Calculated properties

Within PBEsol, orthorhombic YNbO4 (Cmmm) is found to have a bulk modulus K of 183 GPa.

rhombohedral AgHF2 (R-3m) was studied in PBE, where its computed direct band gap equals 1.592 eV.

tetragonal HgInAlTe4 (I-4) was studied in HSE06, where its computed direct band gap equals 1.718 eV.

Within MACE-MPA-0 (machine-learned potential), cubic Y4MgZnS8 (F-43m) (ε_[111] = -0.75%, uniaxial) is found to have an elastic strain energy of 0.312 meV atom⁻¹ and a σ (uniaxial, tension positive) of -0.541 GPa.

Within r2SCAN, orthorhombic Ba2CdGeO5 (Pmm2) is found to have a volumetric mass density of 5.902 g/cm³, a mean NN distance of 2.115 Å, a lattice parameter a of 4.068 Å, a b of 8.458 Å, a cell parameter along the c axis of 4.413 Å and an average nearest-neighbor distance at the 4-coordinate Cd site of 2.121 Å.

Within rev-vdW-DF2, tetragonal HfSnO4 (P-4m2) is found to have a volume per atom of 11 Å³ per atom.

Within r2SCAN, Ge4SnC3 (P3m1) is found to have a near-Fermi-level density of states (DOS, window half-width ≈ 0.2 eV) of 0.211 states/eV per atom.

monoclinic Li5SbO5 (C2/m) (ε_[001] = +3%, uniaxial) was studied in PBEsol, where its elastic strain energy equals 4.608 meV atom⁻¹ and its σ (uniaxial, tension positive) equals 5.268 GPa.

Within PBEsol, tetragonal CuO (P42/mmc) is found to have a near-Fermi-level density of states (DOS, window half-width ≈ 0.2 eV) of 0.548 states/eV per atom and an average band velocity magnitude at E_F of 3.061 10⁵ m/s.

Within PBE, cubic CsPbBr3 (Pm-3m) (at 2 GPa) is found to have a lattice parameter a of 5.821 Å, a volumetric mass density of 4.882 g/cm³ and a mean NN distance of 3.151 Å. Measurements on CsPbBr3 (cubic perovskite, Pm-3m) at ambient pressure find a = 5.874 Å. Measurements on CsPbBr3 (orthorhombic, Pnma) at ambient pressure find a density of 4.86 g/cm³.

Within PBEsol, CuInAsCl (I212121) (+2.4% biaxial strain in the (001) plane) (remark: doubtful: the gap is so narrow that the bands may be crossed or inverted) is found to have a computed energy band gap of 0.1 eV.

A 2D form of Sb4S3SeTe2 (uniaxial strain of -2.4% in the sheet plane, transverse to the shortest primitive vector) was studied in PBEsol, where its lattice parameter a equals 4.042 Å, its b equals 6.774 Å, its mean NN distance equals 2.753 Å, its separation of the outermost nuclei along the surface normal equals 6.998 Å, its minimum first-shell coordination distance d_min of S equals 2.637 Å and its maximum first-shell bond length around sulfur equals 3.011 Å.

tetragonal BaPbTi2O6 (P4/mmm) was studied in PBEsol, where its volumetric mass density equals 7.253 g/cm³, its mean NN distance equals 2.129 Å, its lattice parameter a equals 3.947 Å, its cell parameter along the c axis equals 7.881 Å and its average nearest-neighbor distance at the 12-coordinate Pb site equals 2.779 Å.

cubic Pb2ZrHfO6 (Fm-3m) was studied in r2SCAN (remark: doubtful), where its hole effective mass (harmonic mean over directions) equals 0.767 m_e.

Within LDA, Sr3HfZr2O9 (Cmmm) is found to have a computed direct band gap of 3.623 eV.

Ge4Si5C3 (P3m1) (at 6 GPa) was studied in SCAN (remark: doubtful), where its near-Fermi-level density of states (DOS, window half-width ≈ 0.4 eV) equals 0.127 states/eV per atom.